[DFT (r2SCAN)] N on O's site with added H near the interface of amorphous HfO2 on amorphous InGaZn4O7, 0.5 Å into the amorphous InGaZn4O7 from interface 1 (remark: one site in one model; the glass itself may hold the carrier; the passivant doesn't stay bonded at the defect; includes a wider rearrangement of the stack; its depth differs with its charge; the same calculation in HSE06 missed its lab check): E(+3/+2) − EV, with EV of amorphous InGaZn₄O₇ = 0.73 eV, E(+3/0) − EV, with EV of amorphous InGaZn₄O₇ = 0.71 eV
[optB88-vdW//rev-vdW-DF2] HF(ads) → F(ads) + H(ads) on Al₃Ta(110) (Al termination) with 17.2 F nm⁻² preadsorbed, surface cell area 1.4 nm² (remark: the same calculation in rev-vdW-DF2 missed its lab check on clean surfaces' barriers; the layer has a lower arrangement that the search missed; the surface itself rearranges; counts from the reactant's rearranged layer; the top may be too high, as its layer is in a higher form than the reactant's; may include a further rebuilding of the surface; the layer is metastable): ETS relative to the gas-phase reactant = 0.57 eV
[transition-state theory with Eckart tunneling on PW6B95-D3(BJ)//ωB97X-D3(BJ)] gas-phase abstraction Cu(P(CH3)3)(acac) + CH3 → Cu(CH3C(O)CHC(CH2)O)(P(CH3)3) + CH4, acac: acetylacetonate (remark: not checked against measurements): log10 k_HPL at 100 °C (k in cm³/molecule/s) = -16.8, log10 k_HPL at 200 °C (k in cm³/molecule/s) = -16.1, log10 k_HPL at 300 °C (k in cm³/molecule/s) = -15.6, log10 k_HPL at 400 °C (k in cm³/molecule/s) = -15.2
[LC-ωPBE-D3(BJ)/SMD//B3LYP-D4] HO₂⁻ cleavage of the Si–N bond in Si(NHSiH₃)(NH₂)₂–NH₂ (Si3N4 cluster model) in aqueous solution, without O–O bond scission, plus 3 explicit H2O, etchant conc. 1 M, proceeding associatively (remark: this method missed its lab check; ωB97M-V's Si-N barriers are far below those from measured etch rates): ΔG‡(25 °C, largest rise from reactants or any earlier minimum) = 41.3 kJ mol⁻¹, lg(k/s⁻¹) per bond from Eyring theory at 25 °C and c(etchant) = 1 mol/L = 5.6
[DFT (r2SCAN)] amorphous InGaZnO_x (In/Ga/Zn molar ratio 5/1/3), O atom (bonded to 3 In and 1 Zn; 3.05 Å from the defect) at interstitial H (charge -1; as a hydroxyl; nearest metals Zn at 2.4 Å, Zn at 2.5 Å, In at 2.7 Å, In at 3.0 Å and Zn at 3.1 Å) (remark: such values missed their lab check; a learned potential made the glass; it may ionize in a larger cell; metals trap two of the electrons, and in HSE06 such forms are almost never as stable as charge +1; the sign means little, as η is near 1): ¹⁷O QCC (C_Q) = 2.00 MHz, EFG asymmetry parameter η = 0.95
[r2SCAN on HSE06 geometries] theta-Al₂O₃, gallium–magnesium defect pair (Ga(Al)–Mg(Al)), charge 0, spin 1/2, on the Al site with 4 O at a mean 1.77 Å and the Al site with 6 O at a mean 1.93 Å, about C1 symmetry, nucleus: Mg with 6 O at 1.96 to 2.13 Å, part of the defect, 2.13 Å from the atom with the most spin (remark: HSE06, which gave the structure, may spread the hole too far): ²⁵Mg quadrupolar coupling constant CQ = 7.23 MHz, local spin population from Voronoi analysis = -0.004 electrons
[HSE06 ΔSCF on r2SCAN geometries] amorphous InGaZnO_x (In/Ga/Zn molar ratio 10/1/1), O atom (of a hydroxyl; neighbours In at 2.14 Å (which has 5 O), In at 2.20 Å (6 O); H at 0.977 Å; 0.98 Å from the defect) at interstitial H (charge +1; as a hydroxyl; nearest metals In at 2.6 Å, Ga at 2.7 Å, In at 2.7 Å, In at 3.3 Å and In at 3.4 Å) (remark: a learned potential made the glass; includes a lasting rearrangement of the glass; without the cell's charged background, about 0.2 eV higher per unit of positive charge): O 1s core-level binding energy shift relative to the O average in the defect-free film = 1.55 eV
[HSE06 on r2SCAN+rVV10 geometries] 2H-WSe2 (P63/mmc) with Br on 2.08% of the Se sites (6.7×10²⁰ cm⁻³), bulk layered crystal, periodic array of neutral dopants, at the undoped r2SCAN+rVV10 lattice, no spin-orbit coupling (remark: this method missed its lab check; its carriers are neither clearly free nor bound): calculated doping-induced band gap change between the host-like band edges = -0.052 eV
[ωB97M-V//ωB97X-D3(BJ)] reaction intermediate of Rh(CH₂CHCH₂)(CO)₂ + GeH₄ → RhH(CO)₂ + GeH₃CH₂CHCH₂ (ligand exchange, gas phase), on the singlet surface, with no reacting bonds present except the existing Rh–C and the new Rh–H (remark: not checked against measurements): enthalpy relative to the separated reactants at 298 K = -21.7 kJ mol⁻¹
[DD-PBE0 on HSE06 geometries] HfZrO4 (Pc), C on O's site next to C on O's site, polar orthorhombic phase, Hf and Zr in alternate (001) planes, charge -1, spin 1/2, on the O site with 2 Hf and 2 Zr at a mean 2.19 Å and the O site with 2 Hf and 2 Zr at a mean 2.19 Å, about C1 symmetry, nucleus: Hf with 6 O at 2.04 to 2.42 Å and 1 C at 2.56 Å, 2.56 Å from the atom with the most spin (remark: hardly checked against measurements for such a metal; this charge is never the stable one; the orbital term is left out, and may be large; the isotropic part lacks core polarization): Hf-177 isotropic HFCC = 47.3 MHz, ¹⁷⁷Hf anisotropic hyperfine parameter b (A∥ = a + 2b) = 6.03 MHz
[transition-state theory on r2SCAN+rVV10] a-Si₂N₂O (1.7 NH₂ nm⁻², 3.4 OH nm⁻², 3.4 NH nm⁻²), etch step (*NH)2(*O)Si(OH) + HCl(g) → (*NH)2(*O)SiCl + H2O(g) (HCl replacing OH), reacting Si: initial d(Si-O) = 1.62, 1.66 Å, d(Si-N) = 1.70, 1.73 Å, 1.62 Å bond broken, 1.18 nm² supercell (remark: this method missed its lab check on barriers; its edge-sharing tetrahedra may be unusually reactive; one patch of a glass that a learned potential made; one site of one small amorphous model; the surface is metastable, as it has a lower form): log₁₀ of the barrier-crossing rate (s⁻¹ per free site) from the gas phase at 250 °C and 1 Torr = -6.6, log₁₀ of the barrier-crossing rate (s⁻¹ per free site) from the gas phase at 600 °C and 1 Torr = -2.8
[PBE0-D3(BJ)/SMD//B3LYP-D4] Si-H bond oxidation by H₂O₂ in water (SiGeSn cluster model Si(SiH₃)(SnH₃)(OH)-H), oxidation by a one-step mechanism, 1 mol dm⁻³ etchant, 3 explicit water molecules added (remark: this method missed its lab check; a lower path may exist): ΔG‡(25 °C, largest rise from reactants or any earlier minimum) = 124.9 kJ mol⁻¹, lg(k/s⁻¹) per bond from Eyring theory at 25 °C and c(etchant) = 1 mol/L = -9.1